GeS, atomically thin sheet, +1% in-plane biaxial strain; PBE; CBM depth below vacuum: 3.32 eV
GeBi2Te4, atomically thin sheet, ε_xx = +2%, other strain components zero, x ∥ shortest lattice vector; PBEsol (remark: doubtful); CBM depth below vacuum: 4.53 eV
WMoTe4, sheet; MS2; CBM depth below vacuum: 3.86 eV
GaTe, atomically thin sheet; r2SCAN+D3(BJ); CBM depth below vacuum: 3.67 eV
CdTeMoO6, atomically thin sheet, uniaxially strained in-plane by -1.5%, normal to a shortest lattice vector; PBE0@PBE; CBM depth below vacuum: 3.92 eV
SnBiInTe4, atomically thin sheet; LDA (remark: doubtful); CBM depth below vacuum: 4.72 eV
In3GaSe4, atomically thin sheet, uniaxially strained in-plane by +4.8%, normal to a shortest lattice vector; MS2; CBM depth below vacuum: 4.65 eV
In3Ga5Se8, atomically thin sheet, -2% in-plane biaxial strain; HSE06@PBE (remark: doubtful); CBM depth below vacuum: 3.32 eV
Sn3S2Se4, atomically thin sheet; r2SCAN+rVV10 (remark: doubtful); CBM depth below vacuum: 5.11 eV
HfS2, atomically thin sheet; PBEsol; CBM depth below vacuum: 5.18 eV
CdZnF4, atomically thin sheet; LAK; CBM depth below vacuum: 4.51 eV
GaBCO, sheet; HSE03 (remark: doubtful); CBM depth below vacuum: 4.20 eV
PtSe2, atomically thin sheet; PBEsol; CBM depth below vacuum: 4.36 eV
Sb2Te3, atomically thin sheet, -1% in-plane biaxial strain; r2SCAN; CBM depth below vacuum: 4.05 eV
MoS2, sheet, on the lattice of MoSe2; revPBE; CBM depth below vacuum: 5.03 eV
GeBiInSe4, atomically thin sheet; PBE (remark: doubtful); CBM depth below vacuum: 5.44 eV